{"formula": "Ti10Al3Sb3", "sg": "P-62m", "xc": "v2-sregTM", "DOS within ~0.4 eV of E_F [states/eV per atom]": 0.848}
{"formula": "Sn5Ge7", "sg": "Cm", "xc": "OFR2", "remark": "doubtful: it includes the strain energy of another functional's geometry", "formation energy from the elements [eV per atom]": 0.1}
{"formula": "Ti2Pt3Zn2", "sg": "R-3m", "xc": "SevenNet-0 (machine-learned potential)", "stiffness matrix element C44 [GPa]": 7.18, "VRH Poisson's ratio": 0.435, "longitudinal sound speed in the polycrystalline material [km s⁻¹]": 3.511, "aggregate shear-wave velocity V_S [km s⁻¹]": 1.190, "Debye temperature Θ_D from the average sound velocity [K]": 158.2}
{"formula": "AgCd2AlTe4", "sg": "I-42m", "xc": "r2SCAN meta-GGA", "compression modulus [GPa]": 44}
{"formula": "Sr2In2O5", "case": "(100) film, about 14 Å thick (on the ordered crystal's own axes), with Pb for the outermost Sr", "xc": "TASK", "ionization potential [eV]": 4.7}
{"formula": "SrMg5TeSe5", "sg": "P1", "xc": "M11", "calculated E_gap [eV]": 7.5}
{"formula": "CsRbK2Lu4P4O2", "sg": "Amm2", "xc": "HSE06 hybrid DFT", "formation energy from the elements [eV per atom]": -1.6}
{"formula": "ZrTi4NbN6", "sg": "P2/m", "case": "neutral Nb-on-Ti antisite (site 1 of 2), 24-atom cell", "xc": "PBEsol+DMFT", "highest long-lived on-site d-electron moment in the paramagnetic (PM) phase [μB]": 0.097, "maximum equal-time d-shell moment [μB]": 1.602}
{"formula": "Ga3Al5P4As4", "sg": "P1", "case": "Sn at the Ga position (site 3 of 3), 1 out of 6", "xc": "PET-OMAD-S (machine-learned potential)", "energy of substitution [eV]": 0.7}
{"formula": "V3PdCu", "sg": "I4mm", "xc": "HSEsol", "calculated E_gap [eV]": 0.0}
{"formula": "Sr2ZnNAs", "sg": "P2_1/m", "case": "(100) surface plane, slab thickness = 6.5 Å", "xc": "r2SCAN meta-GGA", "ionization potential [eV]": 2.2}
{"formula": "CuZn8", "sg": "I4/mmm", "case": "(100) surface plane, slab thickness = 8.0 Å", "xc": "DFT (PBEsol)", "specific surface energy [J m⁻²]": 1.0}